compound  symmetry  case  functional  result
Pt2Se3Te  Pm  -  rev-vdW-DF2  DOS near EF (about ±0.4 eV) 0.327 states/eV per atom
Cu₂GaInO₄  Imm2  S incorporated on the O sublattice (site 4 of 4), 1 in 16  GW (G0W0 from r2SCAN)  theoretical widest band gap in the vicinity of the Fermi level 1.797 eV; theoretical electronic gap between occupied and empty levels 1.797 eV
BrCaHS  P6₃mc  -  PBEsol  theoretical direct gap Eg,dir 4.030 eV
In2AlPAs2  P-3m1  -  PBEsol  DOS near EF (about ±0.4 eV) 0.443 states/eV per atom